B2GP-PLYP-D3(BJ)//ωB97X-D3(BJ) run on gas-phase dissociative ionization e⁻ + Ta(iPr)F4 → TaF4 + iPr⁺ + 2 e⁻ (remark: not checked against measurements) finished: thermochemical reaction threshold ΔE(0 K) = 10.12 eV
ωB97M-V/SMD//B3LYP-D4 run on the aqueous cleavage of the Si-N bond of Si(NH2)2F-NHSiH3 (a cluster model of silicon nitride) by F⁻, 2 further explicit waters, etchant at 1 mol/L, associative path (remark: this method missed its lab check; ωB97M-V's Si-N barriers are far below those from measured etch rates) finished: ΔG‡ at 25 °C (maximum rise in G from the reactants or any prior on- or off-path minimum) = 73.7 kJ mol⁻¹, log10 of the reaction rate per bond in 1/s from the Eyring equation at 25 °C with 1 M etchant = -0.1, log k2 (Eyring, per bond, k2 in M⁻¹ s⁻¹, 25 °C, infinite dilution) = 0.3
B3LYP-D4/C-PCM with no outer waters run on aqueous [SiF(OH)4]⁻, trigonal bipyramidal, singlet finished: O–H bond length for the most positively charged H = 0.968 Å, zero-point energy (ZPE) = 158.1 kJ mol⁻¹, silicon coordination number (CN) = 5
CCSD(T)//ωB97X-D3(BJ) run on electron-impact cracking of MoH₂Cl₃ gas to MoHCl₃⁺ + H + 2e⁻ (remark: not checked against measurements) finished: thermochemical reaction threshold ΔE(0 K) = 10.80 eV
r²SCAN+rVV10//rev-vdW-DF2 run on gaseous TaI5 in the saturated vapor over solid Ta2I10, molecular crystal, P1̄, Z = 1 per primitive cell, hypothetical packing taken from the Nb analogue (remark: the same calculation in rev-vdW-DF2 missed its lab check on differences between like compounds; melting and decomposition are ignored; the crystal's vibrations may need more k-points) finished: mole fraction at T(P_vap = 1 Torr) = 1
r²SCAN+rVV10 run on one Pd atom on free-standing monolayer 1H-MoS2 with a vacancy of one Mo and all its six S neighbours (remark: not checked against measurements; the empty opening is metastable; the atom falls into the opening, which then holds it; leaving the opening costs more) finished: energy barrier for passing through the monolayer from the landing site = 0.00 eV
RPBE on rescaled r²SCAN geometries run on titanium monosilicide (space group Pnma), isolated [010] nanowire with a diameter of 0.85 nm, made, 14 atoms/cell, cell formula Ti₇Si₇ (remark: not checked against measurements) finished: E − E_bulk per atom at 0 K = 0.931 eV/atom, surface excess energy based on nominal area at 0 K = 2.11 J m⁻²
r2SCAN run on amorphous Ga-Zn mixed oxide with a molar Ga-to-Zn ratio of 1:1, O atom (bonded to 2 Ga and 1 Zn at 1.83 to 2.02 Å), quenched sample no. 2, free of defects (remark: such values missed their lab check; a learned potential made the glass) finished: ¹⁷O quadrupole coupling constant (C_Q) = 4.53 MHz, asymmetry parameter of the nuclear quadrupole interaction = 0.19
r2SCAN run on nickel monoaluminide (space group Pm3̄m), [211] tensile deformation with full transverse and shear relaxation finished: lateral strain ε_lat parallel to [011̄] at 21.9% axial extension = -12.0 %, lateral strain ε_lat parallel to [011̄] at 22.5% axial extension = -12.4 %, lateral strain ε_lat parallel to [011̄] at 23.8% axial extension = -13.5 %, lateral strain ε_lat parallel to [011̄] at 25% axial extension = -14.8 %
LAK + Landauer transport run on N at the Σ13 (431) symmetric tilt boundary with a [1̄11] tilt axis in bcc molybdenum, interstitial, 3.95 solute atoms/nm² (remark: the same calculation in r2SCAN missed its lab check on pure metals' clean boundaries; may not be converged) finished: impurity-induced excess boundary resistance (resistance × area) = 0.145 fΩ m², RA = 1.01 fΩ m², mean electron reflectance = 53.4 %, Landauer–Büttiker conductance per unit area = 0.5297 ×10¹⁵ S/m²
ωB97M-V//ωB97X-D3(BJ) run on breakup of the free negative ion ZrCl(OH)⁻ into Zr(OH) and Cl⁻ fragments (remark: not checked against measurements) finished: dissociation energy at 0 K = 2.62 eV
r²SCAN+rVV10 with PBEsol's Born charges and ε∞ run on RP-type layered perovskite Sr₃Hf₂O₇, stress-free, space group Cmc21, the ideal Ruddlesden-Popper cell's axes a ≤ b, single domain at 0 K and fixed strain (remark: not checked against measurements) finished: secant permittivity along b between ±1 MV/cm = 27.4, induced polarization ΔPb at 1 MV/cm (E ∥ b, polarity with the weaker response) = 2.31 μC/cm2, ESD at 1 MV/cm along b (stiffer bias polarity) = 1.16 J/cm³, induced polarisation along the b axis at 1 MV/cm (softer polarity) = 2.37 μC/cm2, energy storage density at 1 MV/cm along b, in the softer direction = 1.18 J/cm³
r²SCAN+rVV10 run on germanium-doped Hf₀.₅Zr₀.₅O₂, monoclinic P21/c polymorph, 6.25% cation-site doping, lattice-matched to the polar phase's (111) plane under +2% biaxial strain, own minimum-energy orientation, cation disorder from a single Hf₁₅Zr₁₅Ge₂O₆₄ SQS finished: mean BEC of Ge = 4.46 e, mean BEC of Hf = 5.19 e, mean BEC of Zr = 5.28 e, mean BEC of O = -2.59 e
r2SCAN run on an extra Ru atom in amorphous Ta3N5, charge +2, mean over cells' lowest sites (remark: a learned potential made the glass) finished: Bader charge of Ru = 0.96 e, net magnetic moment (spin) = 0 μ_B
r²SCAN ΔSCF on r²SCAN+rVV10 geometries run on Ru(0001) with a quarter monolayer of atomic oxygen adsorbed at hcp hollows in a (2×2) arrangement, surface Ru atom (bonded to 9 Ru, and to N of the adsorbate; 1.2 Å below the adsorbate-free surface's top heavy atom; one of 2 alike) beside intact adsorbed 1,3-dimethylimidazol-2-ylidene, coverage 0.99 × 10¹⁴ cm⁻² (remark: its lab check passed, but had no case like this; a bond of the surface opens) finished: Ru 3d5/2 core-electron binding energy (CEBE) from EF on a scale anchored to one measured line = 279.96 eV, Ru 3d5/2 relative binding energy (substrate line set to zero) = -0.03 eV, initial-state component of the Ru 3d5/2 binding energy shift with respect to the substrate line = -0.06 eV, Ru 3d5/2 core-level shift from the substrate line (final-state part only) = 0.03 eV
r2SCAN run on substitutional Cl on the O site in amorphous In-Zn-O (In:Zn = 1:1), O site, pre-defect bonds to In of 2.08/2.12/2.15 Å, EF = EC, vs. ½Cl₂ and ½O₂ (remark: a learned potential made the glass; not checked against measurements; one site in one model; may include the glass's own relaxation; includes a lasting rearrangement of the glass) finished: E_f (q = +1) = 1.04 eV
PBE0-D3(BJ)//ωB97X-D3(BJ) run on Ta(OH) + O⁻ channel of DEA to gaseous TaO(OH) (remark: not checked against measurements) finished: thermochemical reaction threshold ΔE(0 K) = 6.73 eV
r2SCAN run on Ti-site P in amorphous TiN, avg. over sites (remark: not checked against measurements; a learned potential made the glass) finished: energy of substitution with P and Ti chemical potentials taken from the bulk elements = 3.84 eV
rev-vdW-DF2 on r²SCAN+rVV10 geometries run on isolated Mn atom on substrate-free 1T-PtS₂ single layer with a cross-layer S vacancy pair on nearest-neighbour top and bottom sites (remark: the same calculation in r2SCAN+rVV10 missed its lab check; the empty opening is metastable) finished: transition-state energy for penetration relative to the free atom = -3.03 eV, saddle-point energy for permeation through the sheet, relative to an adatom on the pristine sheet = -0.32 eV
LAK ΔSCF on r²SCAN geometries run on In-Ga-Zn oxide (amorphous, 1:3:2 metal atomic ratio), O atom (neighbours Ga at 1.82 Å (which has 4 O), Ga at 1.83 Å (4 O), Zn at 2.06 Å (4 O); 3.9 Å from the defect) at an O vacancy (charge 0; the missing O was bonded to 1 In, 1 Ga and 1 Zn; nearest metals Zn at 1.7 Å, In at 2.0 Å, Ga at 2.6 Å, Zn at 3.2 Å and Ga at 3.6 Å) (remark: not checked against measurements; a learned potential made the glass) finished: O 1s binding energy relative to the average for oxygen in the defect-free film = -0.02 eV
ωB97M-V/C-PCM//B3LYP-D4 run on wet-etch step in which aqueous H₂PO₄⁻ breaks the Si-O bond of the SiO₂ cluster model Si(OH)₂F-OSiH₃, plus 3 explicit H2O, etchant conc. 1 M, proceeding associatively (remark: this method missed its lab check; the change with temperature is unreliable) finished: log10 of the reaction rate per bond in 1/s from the Eyring equation at 80 °C with 1 M etchant = 5.2, log10 of the reaction rate per bond in 1/s from the Eyring equation at 160 °C with 1 M etchant = 4.8
transition-state theory on optB88-vdW//r²SCAN+rVV10 run on a-MoO₃ surface (4.1 OH nm⁻²) representing the native oxide of molybdenum, reaction OH* + BuPO3H2 → O2P(OH)Bu* + H2O (BuPO3H2 = butylphosphonic acid), surface cell area 1.46 nm², p = 10 Pa (remark: r2SCAN+rVV10 missed its lab check on sticking probabilities; a higher saddle may lie on the way; no saddle was found; one patch of a glass that a learned potential made; the path is probably at a poor site) finished: lg of the reactive collision probability at the surface at 250 °C = -0.4
LAK on r²SCAN geometries run on amorphous InGaZnO4 of low density (5.24 g/cm³), Zn atom (bonded to 4 O at 1.87 to 2.13 Å), defect-free, quenched sample 7 (remark: such values missed their lab check; a learned potential made the glass; the sign means little, as η is near 1) finished: QCC C_Q for Zn-67 = 28.9 MHz
HISS run on vacant O site near the junction of Si₄O₅N₂ with the (001) surface of Si, d = 0.4 Å into a-Si₄O₅N₂ from interface 2, 2 Si nearest neighbors, EF − EV(Si) = 0, O₂-molecule chemical potential (remark: one site in one model; not checked against measurements) finished: E_f (q = 0) = 5.32 eV